Compound; Case; Theory; Remark; Largest spin moment on one atom [μB]
triclinic CuWO4; (110) slab, t_film = 3.4 Å; HISS; not the ground state; 0.780